Calculated properties

When the reaction O-H* + Ru(dmpd)2 → O-Ru(dmpd)* + Hdmpd (Ru(dmpd)2 = bis(2,4-dimethylpentadienyl)ruthenium) at a full inhibitor layer of bis(dimethylamino)dimethylsilane (bound by SiMe2(NMe2)2 + H* → SiC4H12N* + C2H7N; 0.7 per nm²) on SiOCH, modeled as methylated amorphous SiO2 with 2.8 Si-CH3 and 1.4 OH per nm² (1.45 nm² cell, gas at 10 Pa) is calculated with transition-state theory on optB88-vdW//r2SCAN+rVV10 (remark: not checked against measurements; a higher saddle may lie on the way; from a constrained structure, not a true saddle; one patch of a glass that a learned potential made; the slab may have a lower form; the true top may be higher; with estimated vibrations), the log10 of the net rate per site in s⁻¹, ignoring competing reactions (150 °C) is -23.9, the log10 of the net rate per site in s⁻¹, ignoring competing reactions (250 °C) is -19.5 and the log10 of the net rate per site in s⁻¹, ignoring competing reactions (350 °C) is -16.5.
When the reaction O-H* + Mo(MeCp)(CO)2(NO) → O-Mo(CO)2(NO)* + MeCpH (Mo(MeCp)(CO)2(NO) = dicarbonyl(methylcyclopentadienyl)(nitrosyl)molybdenum) on Cu2O(100) with bridging OH at an areal density of 5.6/nm², standing in for copper's native oxide (1.43 nm² cell, gas at 10 Pa) is calculated with transition-state theory on rev-vdW-DF2//r2SCAN+rVV10 (remark: this method missed its lab check on sticking probabilities), the log10 of the net rate per site in s⁻¹, ignoring competing reactions (150 °C) is -8.2, the log10 of the net rate per site in s⁻¹, ignoring competing reactions (250 °C) is -7.0, the log10 of the net rate per site in s⁻¹, ignoring competing reactions (350 °C) is -6.1 and the log10 of the net rate per site in s⁻¹, ignoring competing reactions (450 °C) is -5.5.
We ran transition-state theory on optB88-vdW//r2SCAN+rVV10 on the reaction N-H* + HfCpCl3 → N-Hf(C5H5)Cl2* + HCl (HfCpCl3 = trichloro(cyclopentadienyl)hafnium) at a full inhibitor layer of acetic acid (bound by AcOH + NH2* → C2H3O2* + NH3; 4.3 per nm²), less one molecule per cell, on a-Si3N4 slab terminated by NH2 (4.3 nm⁻²) and NH (4.3 nm⁻²) (1.16 nm² cell, gas at 10 Pa) (remark: not checked against measurements; its edge-sharing tetrahedra may be unusually reactive; one patch of a glass that a learned potential made; the slab has a lower form; with estimated vibrations) and found that its log10 of the net rate per site in s⁻¹, ignoring competing reactions (150 °C) is -8.1, its log10 of the net rate per site in s⁻¹, ignoring competing reactions (250 °C) is -5.2 and its log10 of the net rate per site in s⁻¹, ignoring competing reactions (350 °C) is -4.8.
We ran transition-state theory on rev-vdW-DF2//r2SCAN+rVV10 on the reaction Mo(NMe2)4 → C8H23MoN4* + H* (by C-H scission; Mo(NMe2)4 = tetrakis(dimethylamido)molybdenum) at a full inhibitor layer of acetylacetone (enol) (bound by Hacac → C5H7O2* + ½ H2; 3.3 per nm²) on bare Mo(110) surface (1.54 nm² cell, gas at 10 Pa) (remark: not checked against measurements; a product has no bond to the surface, and might desorb; an unconfirmed saddle; assumes that the H is carried off; with estimated vibrations) and found that its log10 of the net rate per site in s⁻¹, ignoring competing reactions (150 °C) is -24.3, its log10 of the net rate per site in s⁻¹, ignoring competing reactions (250 °C) is -20.7 and its log10 of the net rate per site in s⁻¹, ignoring competing reactions (350 °C) is -18.2.
We ran transition-state theory on r2SCAN+rVV10 on the reaction RuO4 → RuO3* + O* at a full inhibitor layer of diethyl sulfide (bound by Et2S → C4H9S* + ½ H2; 2.7 per nm²) on bare Cu(111) surface (1.48 nm² cell, gas at 10 Pa) (remark: not checked against measurements; from a constrained structure, not a true saddle; the inhibitors move aside, over an unknown barrier; the product can fall back, so it assumes a further step that takes 1 s; with estimated vibrations) and found that its log10 of the net rate per site in s⁻¹, ignoring competing reactions (150 °C) is -4.6, its log10 of the net rate per site in s⁻¹, ignoring competing reactions (250 °C) is -3.6 and its log10 of the net rate per site in s⁻¹, ignoring competing reactions (350 °C) is -2.9.
When the reaction HfCl4 → HfCl3* + Cl* at a full inhibitor layer of (dimethylamino)dimethyl(octyl)silane (bound by SiMe2(nOct)(NMe2) → SiC11H26N* + CH3*; 1.3 per nm²), less one molecule per cell, on bare W(110) surface (1.48 nm² cell, gas at 10 Pa) is calculated with transition-state theory on rev-vdW-DF2//r2SCAN+rVV10 (remark: not checked against measurements; the product can fall back, so it assumes a further step that takes 1 s; with estimated vibrations), the log10 of the net rate per site in s⁻¹, ignoring competing reactions (150 °C) is 3.3, the log10 of the net rate per site in s⁻¹, ignoring competing reactions (250 °C) is 2.8 and the log10 of the net rate per site in s⁻¹, ignoring competing reactions (350 °C) is 2.4.
When the reaction O-H* + Zr(NMe2)4 → O-Zr(NMe2)3* + HNMe2 (Zr(NMe2)4 = tetrakis(dimethylamido)zirconium) on amorphous HfO2 with 6.7×10¹⁴ OH/cm² (1.19 nm² cell, gas at 10 Pa) is calculated with transition-state theory on rev-vdW-DF2//r2SCAN+rVV10 (remark: this method missed its lab check on sticking probabilities; an upper limit; no saddle was found; one patch of a glass that a learned potential made; with estimated vibrations), the log10 of the net rate per site in s⁻¹, ignoring competing reactions (150 °C) is 4.2, the log10 of the net rate per site in s⁻¹, ignoring competing reactions (250 °C) is 4.1, the log10 of the net rate per site in s⁻¹, ignoring competing reactions (350 °C) is 4.1 and the log10 of the net rate per site in s⁻¹, ignoring competing reactions (450 °C) is 3.8.
We ran transition-state theory on r2SCAN+rVV10 on the reaction [C6H17N2Si]* + RuCpEt(CO)2 → [C6H17N2Si]Ru(C5H5)Et(CO)* + CO (RuCpEt(CO)2 = dicarbonyl(cyclopentadienyl)(ethyl)ruthenium) at a full inhibitor layer of bis(dimethylamino)dimethylsilane (bound by SiMe2(NMe2)2 → SiC6H17N2* + ½ H2; 1.9 per nm²) on bare Ru(0001) (1.57 nm² cell, gas at 10 Pa) (remark: not checked against measurements; an unconfirmed saddle; with estimated vibrations) and found that its log10 of the net rate per site in s⁻¹, ignoring competing reactions (150 °C) is -23.5, its log10 of the net rate per site in s⁻¹, ignoring competing reactions (250 °C) is -19.5 and its log10 of the net rate per site in s⁻¹, ignoring competing reactions (350 °C) is -16.9.
When the reaction O-[C4H12NSi]* + MoCl5 → O-MoCl4* + [C4H12NSi]Cl at a full inhibitor layer of bis(dimethylamino)dimethylsilane (bound by SiMe2(NMe2)2 + H* → SiC4H12N* + C2H7N; 1.8 per nm²), less one molecule per cell, on amorphous Al2O3 with 7.2×10¹⁴ OH/cm² (1.11 nm² cell, gas at 10 Pa) is calculated with transition-state theory on optB88-vdW//r2SCAN+rVV10 (remark: not checked against measurements; an unconfirmed saddle; one patch of a glass that a learned potential made; other bonds change too; the slab has a lower form; with estimated vibrations), the log10 of the net rate per site in s⁻¹, ignoring competing reactions (250 °C) is 4.1, the log10 of the net rate per site in s⁻¹, ignoring competing reactions (400 °C) is 4.1 and the log10 of the net rate per site in s⁻¹, ignoring competing reactions (550 °C) is 4.0.
When the reaction Ge-H* + SiH2Cl2 → Ge-Cl* + SiH3Cl on Ge(100)-(2×1), with one H on each dimer atom (1.28 nm² cell, gas at 10 Pa) is calculated with transition-state theory on HSE06-D3(BJ)//r2SCAN+rVV10 (remark: r2SCAN+rVV10 missed its lab check on sticking probabilities), the log10 of the net rate per site in s⁻¹, ignoring competing reactions (150 °C) is -10.9, the log10 of the net rate per site in s⁻¹, ignoring competing reactions (250 °C) is -8.7, the log10 of the net rate per site in s⁻¹, ignoring competing reactions (350 °C) is -7.2 and the log10 of the net rate per site in s⁻¹, ignoring competing reactions (450 °C) is -6.0.
We ran transition-state theory on optB88-vdW//r2SCAN+rVV10 on the reaction Ru(tmm)(CO)3 → Ru(tmm)(CO)2* + CO (Ru(tmm)(CO)3 = tricarbonyl(trimethylenemethane)ruthenium) on wz-CoO(0001) with 5.7 bridging OH nm⁻², as a model of the native oxide on cobalt (1.40 nm² cell, gas at 10 Pa) (remark: r2SCAN+rVV10 missed its lab check on sticking probabilities; a lower path may exist; this method nearly closes the oxide's gap) and found that its log10 of the net rate per site in s⁻¹, ignoring competing reactions (150 °C) is -8.7, its log10 of the net rate per site in s⁻¹, ignoring competing reactions (250 °C) is -7.2, its log10 of the net rate per site in s⁻¹, ignoring competing reactions (350 °C) is -6.1 and its log10 of the net rate per site in s⁻¹, ignoring competing reactions (450 °C) is -5.3.
We ran transition-state theory on rev-vdW-DF2//r2SCAN+rVV10 on the reaction [C4H10N]* + MoCl5 → Cl* + [C4H10N]MoCl4 at a full inhibitor layer of butylamine (bound by BuNH2 → C4H10N* + ½ H2; 5.6 per nm²) on TiN (100), bare (1.78 nm² cell, gas at 10 Pa) (remark: not checked against measurements; from a constrained structure, not a true saddle; in the adsorbed product the ligand only bridges to the surface; the adsorbed precursor is ionized, so this holds only at about one per cell; the separated products may be too high; the top may be a constrained point on the way into the layer; with estimated vibrations) and found that its log10 of the net rate per site in s⁻¹, ignoring competing reactions (250 °C) is 0.1, its log10 of the net rate per site in s⁻¹, ignoring competing reactions (400 °C) is -0.2 and its log10 of the net rate per site in s⁻¹, ignoring competing reactions (550 °C) is -0.3.
We ran transition-state theory on optB88-vdW//r2SCAN+rVV10 on the reaction OH* + BuSH → SBu* + H2O (BuSH = butanethiol) on disordered RuO2 adlayer on Ru(0001) with surface OH coverage of 3.8 per nm² (model of native RuOx on Ru) (1.57 nm² cell, gas at 10 Pa) (remark: r2SCAN+rVV10 missed its lab check on sticking probabilities; its electronic state is in doubt; one patch of a glass that a learned potential made; other bonds change too) and found that its log10 of the net rate per site in s⁻¹, ignoring competing reactions (150 °C) is 2.4, its log10 of the net rate per site in s⁻¹, ignoring competing reactions (250 °C) is 4.0, its log10 of the net rate per site in s⁻¹, ignoring competing reactions (350 °C) is 3.7 and its log10 of the net rate per site in s⁻¹, ignoring competing reactions (450 °C) is 3.1.